Computed values

When an O vacancy with 2 N in place of 2 O beside it near the interface of amorphous Al2O3 on ZnO(11-20) (z = 0.5 Å into amorphous Al$_{2}$O$_{3}$, with z = 0 at interface 1) is calculated with hybrid DFT (HSE06) (remark: one site in one model; this method missed its lab check), the transition level above valence band of ZnO (+1/0) is 2.12 eV.